First-principles data

When tetragonal Au2Yb (I4/mmm) is calculated with DFT (r2SCAN), the B_0 is 87 GPa.
When orthorhombic GeNi5 (Cmme) is calculated with DFT (r2SCAN), the B_0 is 211 GPa.
We ran r2SCAN+rVV10 on monoclinic C2H3F2NO (P21/c) and found that its B_0 is 19 GPa.
When tetragonal PdPt2Y (P4/mmm) is calculated with DFT (r2SCAN), the B_0 is 169 GPa.
When orthorhombic InMg5Sc6 (Cmmm) is calculated with DFT (r2SCAN), the B_0 is 55 GPa.
We ran DFT (r2SCAN) on tetragonal CuIn4Pd (I422) and found that its B_0 is 84 GPa.
We ran DFT (r2SCAN) on orthorhombic LaS4Y3 (Cmmm) and found that its B_0 is 95 GPa.
When monoclinic LaP7 (P21/c) is calculated with DFT (r2SCAN), the B_0 is 60 GPa.
We ran DFT (r2SCAN) on hexagonal Au2Ga2In (P63/mmc) and found that its B_0 is 91 GPa.
We ran DFT (r2SCAN) on orthorhombic BaO9Ti4 (Pmmn) and found that its B_0 is 154 GPa.
When tetragonal SbSc2 (I4/mmm) is calculated with DFT (r2SCAN), the B_0 is 72 GPa.
We ran DFT (r2SCAN) on tetragonal In4Pt (P4/mmm) and found that its B_0 is 68 GPa.
When triclinic Mg2Sr13 (P-1) is calculated with DFT (r2SCAN), the B_0 is 13 GPa.
We ran DFT (r2SCAN) on PdCu4Si (C2/m) and found that its B_0 is 169 GPa.
We ran DFT (r2SCAN) on rhombohedral BiLuO3 (R3c) and found that its B_0 is 59 GPa.
When CaMgS2 (R-3m) is calculated with DFT (r2SCAN), the B_0 is 70 GPa.
When triclinic C26H40O2 (P-1) is calculated with r2SCAN+rVV10, the B_0 is 14 GPa.
When monoclinic Au2GeSr2 (C2/m) is calculated with DFT (r2SCAN), the B_0 is 48 GPa.
When cubic GaRu2V (Fm-3m) is calculated with DFT (r2SCAN), the B_0 is 261 GPa.
When trigonal Sn7Ti10 (P-31m) is calculated with DFT (r2SCAN), the B_0 is 108 GPa.
We ran r2SCAN+rVV10 on triclinic C22H20Mn2N4O12P2 (P-1) and found that its B_0 is 22 GPa.
When cubic Ni5PdS8 (F-43m) is calculated with DFT (r2SCAN), the B_0 is 109 GPa.
When monoclinic AgBi2FS3 (P21/m) is calculated with DFT (r2SCAN), the B_0 is 42 GPa.
When monoclinic CaO24Y15 (C2) is calculated with DFT (r2SCAN), the B_0 is 143 GPa.